Calculated properties

Q: What does LAK on r²SCAN geometries give for a Ga atom (bonded to 4 O; 3.12 Å from the defect) at an O vacancy holding one H (charge -1; as H on metal; the missing O was bonded to 1 In and 2 Ga; nearest metals Ga at 1.8 Å, Ga at 2.0 Å, Ga at 2.8 Å, In at 3.0 Å and Zn at 3.3 Å) in amorphous In-Ga-Zn oxide (In:Ga:Zn = 1:3:2) (remark: such values missed their lab check; a learned potential made the glass; metals trap two of the electrons, and in HSE06 such forms are almost never as stable as charge +1; includes a lasting rearrangement of the glass)?
A: The quadrupole coupling C_Q of ⁷¹Ga is 17.1 MHz.

Task: estimate the DFT-r2SCAN result for Zr2CS MAX phase.
Answer: lattice constant a 3.428 Å and lattice constant c 12.197 Å
Experimentally, it has a = 3.4, c = 12.11 Å (hexagonal).

Task: estimate the RPBE-D3//r²SCAN+rVV10 result for AlCl3 adsorbed on Ge(111), with one Cl on each top Ge atom (coverage 0.80 per nm², intact) (remark: not checked against measurements).
Answer: adsorption energy (against half a free Al2Cl6 molecule) 0.31 eV

Task: estimate the DFT-r2SCAN result for an O atom (bonded to 2 In and 1 Zn; to 2 In, 1 Ga and 1 Zn without the defect; 3.93 Å from the defect) at an O vacancy (charge +2; the missing O was bonded to 1 In, 1 Ga and 2 Zn; nearest metals Zn at 1.8 Å, Zn at 1.8 Å, Ga at 2.7 Å, In at 3.0 Å and Zn at 3.0 Å) in amorphous InGaZnO4 (cooled at 3 K/ps) (remark: not checked against measurements; a learned potential made the glass; includes a lasting rearrangement of the glass; without the cell's charged background, about 0.2 eV higher per unit of positive charge; with the core hole its sign may differ).
Answer: initial-state O 1s binding-energy shift (relative to its element's mean in the defect-free film) -0.16 eV and initial-state O 1s binding-energy shift (relative to the same atom without the defect) -0.52 eV

Q: What does optB88-vdW on rev-vdW-DF2 geometries give for an ordered monolayer of the thiol C11H24S (R-SH → RS* + ½ H2, R = undecyl) on bare TiN(100) (3.2 molecules per nm², 2 per cell) (remark: this kind of calculation missed its lab check; such changes were mostly too negative; noisy by about 0.05 eV)?
A: The change in work function on coating is 0.76 eV.

Q: What does DFT (LDA) give for perovskite (SrZrO3)_8 containing 6 substitutional Ca at Sr positions (single SQS, relaxed to zero stress) (remark: not checked against measurements)?
A: The energy relative to 0.25 perovskite SrZrO3 + 0.75 perovskite CaZrO3 is 35.0 meV per formula unit.

Q: What does r²SCAN+rVV10 on rev-vdW-DF2 geometries give for an ordered monolayer of the phosphonic acid C8H19O3P (R-PO(OH)2 → RPO3H* + ½ H2, R = octyl) on bare Ru(0001) (3.17 molecules per nm², 1 per cell) (remark: this kind of calculation missed its lab check; such changes were mostly too negative)?
A: The change in work function on coating is -2.10 eV.

Q: What does binary-encounter-Bethe (BEB) theory on Hartree-Fock orbitals with an ωB97M-V threshold give for gaseous NbO(OH)3 (name: trihydroxooxoniobium) (remark: not checked against measurements; Hartree-Fock's electronic state may differ from DFT's)?
A: The electron-impact ionization rate coefficient (Maxwellian electrons, kT = 2 eV) is 1e-16 m³/s, the electron-impact ionization rate coefficient (Maxwellian electrons, kT = 3 eV) is 1.1e-15 m³/s, the electron-impact ionization rate coefficient (Maxwellian electrons, kT = 5 eV) is 9.3e-15 m³/s and the electron-impact ionization rate coefficient (Maxwellian electrons, kT = 10 eV) is 5.8e-14 m³/s.